Computed values

According to r2SCAN+D3(BJ), WMo₃S₆Se₂ (Imm2) (under +1.8% shear between [001] and [100]) has an electron effective mass of 0.62 electron masses.

At the HSE06+D3 level, C₈H₁₂S₄ (P-1) (remark: doubtful) shows an electron effective mass of 2.44 electron masses.

At the r2SCAN+D3(BJ)-ATM level, C₃H₁₂AlN (R3m) shows an electron effective mass of 1.66 electron masses.

According to r2SCAN, Mg2Ta2O7 (C2/m) has an electron effective mass of 1.81 electron masses.

At the vdW-DF2 level, Sr₂Sc₂O₅ (P4/mmm) (-3% uniaxial deformation along [100]) shows an electron effective mass of 0.77 electron masses.

According to rVV10, C18H8N4O2 (C2/m) (-2% uniaxial strain along [100]) (remark: doubtful) has an electron effective mass of 2.64 electron masses.

According to LDA, C₁₀H₂₀MgO₁₂ (P-1) (P = 0.5 GPa) has an electron effective mass of 1.97 electron masses.

Measurements on unstrained ZnTe (F-43m) find an electron mass of 0.124 m_e. At the PBEsol level, zinc telluride (P6₄22) (-3.6% equibiaxial strain in (11-20), other strain components zero) shows an electron effective mass of 0.07 electron masses.

According to r2SCAN, C₇H₁₁NO₅ (P-1) (-2% uniaxial deformation along [010]) (remark: doubtful) has an electron effective mass of 7.41 electron masses.

According to optB88-vdW, Cu₂HgSiS₂TeSe (P1) has an electron effective mass of 0.10 electron masses.

At the r2SCAN level, lutetium tantalate (Cmc2₁) shows an electron effective mass of 1.64 electron masses.

According to r2SCAN, HgBi2O4 (C2/m) (remark: doubtful) has an electron effective mass of 1.05 electron masses.

According to HLE16, C₆H₁₄O₅ (C2) (P = 3 GPa) has an electron effective mass of 1.84 electron masses.

At the MVS level, SnSi₅N₈ (F-43m) shows an electron effective mass of 0.45 electron masses.

According to r2SCAN, BeAg₂SiTe₄ (I-42m) has an electron effective mass of 0.28 electron masses.

According to GFN1-xTB (tight binding), Cu₄CdHgCl₈ (Amm2) (at the lattice parameters of Cu₄CdHgBr₈) has an electron effective mass of 0.49 electron masses.

In the lab, SiC (alpha, wurtzite, P63mc) shows an electron mass of 0.6 m_e (300 K). According to mBJ, 8H-SiC (P63mc) has an electron effective mass of 0.41 electron masses.

According to r2SCAN, yttrium tantalate (P-4m2) (P = 10 GPa) (remark: doubtful) has an electron effective mass of 0.90 electron masses.

According to rev-vdW-DF2, Y₄Bi₂Se₉ (P-1) (remark: doubtful) has an electron effective mass of 0.62 electron masses.

According to PBEsol, Ba₂CrNbO₆ (Fm-3m) (remark: not the ground state) has an electron effective mass of 0.56 electron masses.

At the HSE06 level, CaSnBr₄ (C2/m) shows an electron effective mass of 0.55 electron masses.

At the SCAN level, Zn2PbS3 (P-3m1) (remark: doubtful: the gap is so narrow that the bands may be inverted) shows an electron effective mass of 0.21 electron masses.

According to PBEsol, Na₂ReF₆ (P-3m1) has an electron effective mass of 3.02 electron masses.

At the PBEsol level, CdHgZn₄Te₆ (P3m1) shows an electron effective mass of 0.05 electron masses.

At the r2SCAN level, BaGa₂HfO₆ (P4/mmm) shows an electron effective mass of 0.61 electron masses.

According to PBEsol, SbNO (I212121) (-4.5% uniaxial strain along [001]) has an electron effective mass of 0.42 electron masses.

According to PBEsol, Pb₈Cd₂SeS₅Te₄ (Cm) (remark: doubtful) has an electron effective mass of 0.19 electron masses.

At the TASK level, Cs2InBiBr6 (Fm-3m) (+2% biaxial strain in the (001) plane) shows an electron effective mass of 0.27 electron masses.

According to r2SCAN, CaBiTe₂Br (C2/m) has an electron effective mass of 0.27 electron masses.

According to LDA, Al₂AsSb (R3m) has an electron effective mass of 0.11 electron masses.

According to HSE06+D3(BJ), C₅H₅BrClN (Pca2₁) (P = 2 GPa) (remark: doubtful: the cell isn't fully relaxed) has an electron effective mass of 2.51 electron masses.

According to HSE06, Zn2LaBiO6 (R-3) has an electron effective mass of 0.45 electron masses.